{"compound": "Nb on one top-plane Si site of the Si-terminated MnP-type RhSi(011) surface", "system": "b < a < c setting", "method": "rev-vdW-DF2", "perpendicular height of niobium measured from the outermost atoms of the clean surface [angstrom]": 0.50, "off-center displacement of Nb [angstrom]": 0.51, "shortest Nb–Rh distance [angstrom]": 2.51, "shortest Nb–Si distance [angstrom]": 2.78, "net Bader charge of Nb [e]": 1.07, "maximal displacement magnitude among host atoms [angstrom]": 0.13}